Simulation summary

When the intrinsic stacking fault on (111) in CdS (F-43m) (repeated every 47 Å) is calculated with HSE06 on r2SCAN geometries (remark: a shift away from the gap comes only from the repetition), the calculated bandgap narrowing is -0.003 eV, the ΔE_VBM (E_VBM minus that of the perfect crystal) is 0.006 eV and the conduction band offset relative to the perfect crystal (positive upward) is 0.010 eV.
When the coherent twin boundary with (111) as the twin plane in AsIn (No. 216) (rotational twin, under 2% in-plane biaxial compression, one boundary per 36 Å) is calculated with DFT (r2SCAN) (remark: not checked against measurements; a shift away from the gap comes only from the repetition), the calculated bandgap narrowing is -0.004 eV, the ΔE_VBM (E_VBM minus that of the perfect crystal) is 0.005 eV and the conduction band offset relative to the perfect crystal (positive upward) is 0.009 eV.
We ran DFT (r2SCAN) on the prismatic stacking fault (PSF) on the (11-20) plane of CdSe (No. 186) (1/2[1-101] shift, periodic faults 31 Å apart) (remark: not checked against measurements; a shift away from the gap comes only from the repetition) and found that its calculated bandgap narrowing is 0.029 eV, its ΔE_VBM (E_VBM minus that of the perfect crystal) is 0.056 eV and its conduction band offset relative to the perfect crystal (positive upward) is 0.027 eV.
We ran TASK on r2SCAN geometries on the antiphase domain boundary on (110) in TeZn (No. 216) (with a lateral rigid-body shift off the ideal structure, periodically repeated every 30 Å) (remark: not checked against measurements) and found that its calculated bandgap narrowing is 1.602 eV, its ΔE_VBM (E_VBM minus that of the perfect crystal) is 0.679 eV and its conduction band offset relative to the perfect crystal (positive upward) is -0.923 eV.
We ran DFT (r2SCAN) on the antiphase domain boundary on (110) in SZn (No. 216) (with in-plane displacement from the ideal configuration, normal strain ε⊥ = −3%, including work against constant σ⊥, fault repeat distance 30 Å) (remark: not checked against measurements) and found that its calculated bandgap narrowing is 1.543 eV, its ΔE_VBM (E_VBM minus that of the perfect crystal) is 1.075 eV and its conduction band offset relative to the perfect crystal (positive upward) is -0.468 eV.
We ran DFT (r2SCAN) on the twinned slab bounded by two (111) twin boundaries three interplanar spacings apart in SeZn (No. 216) (for the pair of interfaces, repeat distance 59 Å) (remark: not checked against measurements; a shift away from the gap comes only from the repetition) and found that its calculated bandgap narrowing is -0.003 eV, its ΔE_VBM (E_VBM minus that of the perfect crystal) is 0.004 eV and its conduction band offset relative to the perfect crystal (positive upward) is 0.008 eV.
We ran TASK on r2SCAN geometries on the prismatic stacking fault (PSF) on the (11-20) plane of InN (No. 186) (1/2[1-101] shift, periodic faults 30 Å apart) (remark: not checked against measurements; a shift away from the gap comes only from the repetition) and found that its calculated bandgap narrowing is 0.026 eV, its ΔE_VBM (E_VBM minus that of the perfect crystal) is 0.046 eV and its conduction band offset relative to the perfect crystal (positive upward) is 0.019 eV.
When the four-layer ABC-stacked (cubic) inclusion on (0001) in AsGa (No. 186) (for the pair of interfaces, repeat distance 59 Å) is calculated with HSE06 on r2SCAN geometries (remark: not checked against measurements; a shift away from the gap comes only from the repetition), the calculated bandgap narrowing is 0.007 eV, the ΔE_VBM (E_VBM minus that of the perfect crystal) is -0.012 eV and the conduction band offset relative to the perfect crystal (positive upward) is -0.019 eV.
We ran TASK on r2SCAN geometries on the IDB*-type inversion domain boundary on the (10-10) plane of OZn (No. 186) (normal strain of −3% across the plane (negative = compressive), σ⊥ held at the resulting value and its work included, one per 30 Å in a periodic cell) (remark: not checked against measurements; a shift away from the gap comes only from the repetition) and found that its calculated bandgap narrowing is -0.011 eV, its ΔE_VBM (E_VBM minus that of the perfect crystal) is 0.005 eV and its conduction band offset relative to the perfect crystal (positive upward) is 0.017 eV.
We ran DFT (r2SCAN) on the I2 stacking fault on (0001) in InP (P63mc) (repeated every 48 Å) (remark: not checked against measurements; a shift away from the gap comes only from the repetition) and found that its calculated bandgap narrowing is 0.014 eV, its ΔE_VBM (E_VBM minus that of the perfect crystal) is -0.004 eV and its conduction band offset relative to the perfect crystal (positive upward) is -0.017 eV.
When the intrinsic I1 fault on the (0001) plane in AlN (No. 186) (ε∥ = +2% (biaxial, in-plane, tension positive), repeat distance 52 Å) is calculated with TASK on r2SCAN geometries (remark: not checked against measurements), the calculated bandgap narrowing is 0.108 eV, the ΔE_VBM (E_VBM minus that of the perfect crystal) is 0.032 eV and the conduction band offset relative to the perfect crystal (positive upward) is -0.076 eV.
We ran TASK on r2SCAN geometries on the (111) intrinsic stacking fault in AlAs (No. 216) (periodic images 46 Å apart) (remark: not checked against measurements; a shift away from the gap comes only from the repetition) and found that its calculated bandgap narrowing is -0.015 eV, its ΔE_VBM (E_VBM minus that of the perfect crystal) is 0.023 eV and its conduction band offset relative to the perfect crystal (positive upward) is 0.038 eV.
When the 3SSF(5,3) stacking fault on the (0001) basal plane of CSi (No. 186) (polytype 4H, Zhdanov numbers along the outward normal of the Si face, one fault per 60 Å) is calculated with HSE06 on r2SCAN geometries, the calculated bandgap narrowing is 0.586 eV, the ΔE_VBM (E_VBM minus that of the perfect crystal) is 0.037 eV, the conduction band offset relative to the perfect crystal (positive upward) is -0.549 eV and the calculated Eg without the fault is 3.139 eV.